DFT results

AgAu3In4N4I4 (space group C2) by PET-MAD-S 1.6 (machine-learned potential) -> shear modulus (Hill average) 15.39 GPa, Young's modulus (Hill average) 42.38 GPa, highest zone-centre vibration of the computed cell 631.4 cm⁻¹, energy of mixing from AgInNI and AuInNI in the I212121 structure -2.926 meV/atom
Ag (space group Fm-3m), substitutional Au atom, 1/27 substitution by PW91 (remark: doubtful) -> density of states within about 0.4 eV of the Fermi level 0.268 states/eV per atom
ordered Hf0.5Ti0.5O2 (space group P2/c), (001) face, slab thickness = 5.0 Å by HSEsol -> electron affinity 2.67 eV
ordered Cs0.25Rb0.75Au (space group Im-3m) by LDA -> volume 30.8 Å³/atom
ordered CdBiS2I0.5Br0.5 (space group Cm) by MACE-MPA-0 (machine-learned potential) -> bulk modulus 24 GPa
Ti2Rh (space group I4/mcm) by PBEsol -> density of states within about 0.4 eV of the Fermi level 1.528 states/eV per atom
W2MoSi6 (space group Fmmm) by PBEsol -> formation energy -0.50 eV/atom
LiNbO3, (0001)-oriented slab, approx. thickness 9 Å, Na instead of the outermost Li by PBE -> ionization potential 4.81 eV
FePdNi (space group Imm2), (010) face, slab thickness = 8.8 Å by EAM (force field) -> surface energy 1.71 J/m2
MgSc4CdAl2 (space group R-3m), Ag substituting for Mg, 1 in 4 by optB88-vdW -> density of states within about 0.4 eV of the Fermi level 0.722 states/eV per atom
VSnS4 (space group P2/m), sheet, 1 layer by PBE+D3(BJ) -> mean distance to the nearest neighbour 2.414 Å, height between the outermost atoms 2.894 Å, lattice constant a 3.427 Å, lattice constant b 6.228 Å
ordered PdSi0.75Ge0.25 (space group Pm) by WC -> density of states within about 0.4 eV of the Fermi level 0.274 states/eV per atom, energy of mixing from PdGe and PdSi in the Pnma structure 4.550 meV/atom
K5NaMnCl8 (space group Immm) by PBEsol -> bulk modulus 18 GPa
InGaAsSb (space group R3m), (11-20) surface, 4.4 Å film by PBE -> surface energy 0.35 J/m2
In4Al2Se3S3 (space group Cm) by PBE+D3 -> calculated band gap 1.26 eV
ordered Zr0.5Ti0.5O2 (space group Pmn21), (100) face, slab thickness = 7.8 Å by HSE03 -> ionization potential 8.26 eV